Simulation summary

Cs₄HCl₂Br (P2/m) by PBEsol (remark: doubtful) => hole effective mass m_h* harmonically averaged over directions 3.568 m0
GaAlAs₂Sb₄ (Cm) by r²SCAN => mean As-site bond distance (CN = 4) 2.767 angstrom